{"compound": "WGe2", "space_group": "No. 139", "system": "-2% biaxial strain in the (001) plane", "method": "GGA-PBEsol", "remark": "without LO-TO splitting", "highest phonon wavenumber at q = 0 (without LO–TO splitting) [1/cm]": 269}
{"compound": "Sc2InAl2N5", "space_group": "No. 160", "method": "PET-OMAD-S (machine-learned potential)", "remark": "without LO-TO splitting", "highest phonon wavenumber at q = 0 (without LO–TO splitting) [1/cm]": 709}
{"compound": "HfPt5", "space_group": "Cmmm", "method": "HSE", "remark": "without LO-TO splitting", "highest phonon wavenumber at q = 0 (without LO–TO splitting) [1/cm]": 176}
{"compound": "antiperovskite Mn4N", "method": "r²SCAN", "remark": "without LO-TO splitting", "highest phonon wavenumber at q = 0 (without LO–TO splitting) [1/cm]": 568}
{"compound": "NaCdIrH6", "space_group": "No. 216", "system": "at 5 GPa", "method": "HSE", "remark": "without LO-TO splitting", "highest phonon wavenumber at q = 0 (without LO–TO splitting) [1/cm]": 2179}
{"compound": "Ti3Sn", "space_group": "No. 221", "method": "r²SCAN", "remark": "without LO-TO splitting", "highest phonon wavenumber at q = 0 (without LO–TO splitting) [1/cm]": 249}
{"compound": "Ga2AsSb", "space_group": "No. 8", "method": "GGA-PBEsol", "remark": "without LO-TO splitting", "highest phonon wavenumber at q = 0 (without LO–TO splitting) [1/cm]": 254}
{"compound": "Mn6N", "space_group": "P-31m", "method": "GGA-PBEsol", "remark": "without LO-TO splitting", "highest phonon wavenumber at q = 0 (without LO–TO splitting) [1/cm]": 688}
{"compound": "SrAgNiZn", "space_group": "R3m", "method": "MACE-MPA-0 (machine-learned potential)", "remark": "without LO-TO splitting", "highest phonon wavenumber at q = 0 (without LO–TO splitting) [1/cm]": 190}
{"compound": "In4AsP3", "space_group": "No. 8", "system": "on the lattice of In4SbP3", "method": "r²SCAN", "remark": "without LO-TO splitting", "highest phonon wavenumber at q = 0 (without LO–TO splitting) [1/cm]": 299}
{"compound": "AgAl3P2Se2", "space_group": "No. 115", "method": "PET-OMAD-S (machine-learned potential)", "remark": "without LO-TO splitting", "highest phonon wavenumber at q = 0 (without LO–TO splitting) [1/cm]": 445}
{"compound": "NaBC", "space_group": "No. 194", "system": "-3% biaxial strain in the (0001) plane", "method": "r²SCAN", "remark": "without LO-TO splitting", "highest phonon wavenumber at q = 0 (without LO–TO splitting) [1/cm]": 1212}